{"formula": "reaction Rh(MeCp)* → Rh* + (MeCp)* on Rh(111)", "xc": "RPBE//rev-vdW-DF2", "remark": "this method puts whole depositions too far uphill", "ΔEr (each adsorbed species calculated separately) [eV]": 0.83}
{"formula": "surface dissociation step Ir(C2H5)F5* + * → Ir(C2H4)F5* + H* on Al/Ir-terminated IrAl(110)", "xc": "r2SCAN+rVV10//rev-vdW-DF2", "remark": "this method puts whole depositions too far uphill", "ΔEr (each adsorbed species calculated separately) [eV]": -0.61}
{"formula": "amorphous Al2O3 with 7.2 OH/nm²", "case": "reaction O-H* + MoOCl4 → O-MoOCl3* + HCl at a full inhibitor layer of acetic acid (bound by AcOH + OH* → C2H3O2* + H2O; 5.4 per nm²), less one molecule per cell,, simulation cell cross-section 1.11 nm²", "xc": "r2SCAN+rVV10", "remark": "not checked against measurements; a surface atom is drawn up, over an unknown barrier; one patch of a glass that a learned potential made; the reference layer relaxed to a lower form; the slab has a lower form", "reaction energy from the separated reactants to the adsorbed products [eV]": 0.40, "reaction energy between isolated reactants and isolated products [eV]": 0.63}
{"formula": "reaction MoO(PhMe)* → Mo(PhMe)* + O* on Mo(110)", "xc": "RPBE//rev-vdW-DF2", "remark": "this method puts whole depositions too far uphill", "ΔEr (each adsorbed species calculated separately) [eV]": -0.15}
{"formula": "amorphous SiO2 containing one OH for every six silicon atoms (simulated as Si36O75H6)", "case": "reaction Si-OH + HCl → Si-Cl + H2O of one molecule with one Si-OH bond, attack at Si with 4 O nearest neighbors, breaking a typical 1.62 Å bond to O, which has 1 H and 1 Si as neighbors and a bond angle of 114°", "xc": "r2SCAN+rVV10", "remark": "this method missed its lab check on reaction energies; the glass is a bond-switching model", "energy of reaction (referenced to the free gas and pristine glass, with the byproduct desorbed to the gas phase, negative when favorable) [eV]": 0.33}
{"formula": "*Al(CH3CH(CH2)CH3)(acac) → *Al(acac) + *CH3CH(CH2)CH3 over NiAl(110) (Al/Ni termination, acac = acetylacetonate)", "case": "acac: acetylacetonate", "xc": "RPBE//rev-vdW-DF2", "remark": "this method puts whole depositions too far uphill", "ΔEr (each adsorbed species calculated separately) [eV]": 0.53}
{"formula": "a-SiO2 in the dried state (surface concentration of free OH: 1.4/nm²) with Si sites that are strained and exposed", "case": "reaction PH2(tBu) → PH(tBu)* + H* (opening one of the surface's Si-O bonds; PH2(tBu) = (tert-butyl)phosphine), simulation cell cross-section 1.45 nm²", "xc": "ωB97M-V//r2SCAN+rVV10", "remark": "not checked against measurements; one patch of a glass that a learned potential made; the slab has a lower form", "reaction energy from the separated reactants to the adsorbed products [eV]": -0.77}
{"formula": "surface reaction WCl5* + Al* ⟶ WCl4* + AlCl* on the W(110) slab", "xc": "optB88-vdW//rev-vdW-DF2", "remark": "this method puts whole depositions too far uphill", "ΔEr (each adsorbed species calculated separately) [eV]": -0.76}
{"formula": "β-Si3N4 (0001) surface with NH2 and NH densities of 6.0 and 6.0 nm⁻², respectively", "case": "reaction N-H* + N-HfCl3* → (N)2HfCl2* + HCl (later ligand exchange; following N-H* + HfCl4 → N-HfCl3* + HCl; the grafted Hf is bonded to one N and three NH2 of the surface), periodic surface cell, 1.50 nm²", "xc": "r2SCAN+rVV10", "remark": "not checked against measurements", "overall reaction energy, products separated [eV]": 1.55, "ΔE_rxn (adsorbed products, before desorption) [eV]": 1.13, "desorption energy of the gaseous product [eV]": 0.42}
{"formula": "reaction RuO(cod)* → Ru(cod)* + O* on Ru(0001)", "case": "cod: 1,5-cyclooctadiene", "xc": "RPBE//rev-vdW-DF2", "remark": "this method puts whole depositions too far uphill", "ΔEr (each adsorbed species calculated separately) [eV]": -0.09}
{"formula": "the reaction C6H6* → CHCHCHCHCHCH* on Co(0001)", "xc": "r2SCAN+rVV10//rev-vdW-DF2", "remark": "not checked against measurements", "ΔEr (each adsorbed species calculated separately) [eV]": 0.68}
{"formula": "Si36N22C28H54 model of a-SiCN:H at 39 at% H", "case": "reaction Si-N + H2 → Si-H + H-N of one molecule with one Si-N bond, average of 3 typical bonds", "xc": "r2SCAN on r2SCAN+rVV10 geometries", "remark": "the same calculation in r2SCAN+rVV10 missed its lab check on reaction energies; the glass is a bond-switching model", "net reaction energy E_rxn (reference: molecule in vacuum and empty glass matrix, negative values favorable) [eV]": 1.21}
{"formula": "Si0.5Ge0.5(100)(2×1) with one F per dimer atom", "case": "etch step F(g) → F (on its neighbour Si), with the surface's Si-Si parted (the first reaction of F• near the Ge-Si dimer bond of (*Ge)2(*SiF)GeF), 1.22 nm^2 surface supercell", "xc": "RPBE//r2SCAN+rVV10", "remark": "not checked against measurements; a structure isn't fully relaxed; its electronic state is in doubt; one random arrangement of the alloy", "ΔE_rxn (separated reactants → product) [eV]": -3.48}
{"formula": "surface decomposition of CC(O)CC(CF2)O* to CCCC(CF2)O* + O* on the Al termination of θ-CuAl2(001)", "xc": "RPBE//rev-vdW-DF2", "remark": "not checked against measurements; the surface itself rearranges", "ΔEr (each adsorbed species calculated separately) [eV]": -1.70}
{"formula": "amorphous TiO2 with 4.1 OH/nm²", "case": "reaction O-H* + MoO2Cl2 → O-MoO2Cl* + HCl at a full inhibitor layer of butylphosphonic acid (bound by BuPO3H2 + OH* → PC4H10O3* + H2O; 3.4 per nm²), less one molecule per cell,, simulation cell cross-section 1.46 nm²", "xc": "r2SCAN+rVV10", "remark": "not checked against measurements; one patch of a glass that a learned potential made; the reference layer relaxed to a lower form; the separated products may be too high", "reaction energy between isolated reactants and isolated products [eV]": 1.08}
{"formula": "elementary step cyclo[CH2CH2CH2CH2CH2]* ⟶ cyclo[CH2CH2CH2CH2CH]* + H* on the Si-terminated (111) facet of TiSi2 in the C54 structure", "xc": "rev-vdW-DF2", "remark": "not checked against measurements", "ΔEr (each adsorbed species calculated separately) [eV]": 0.07}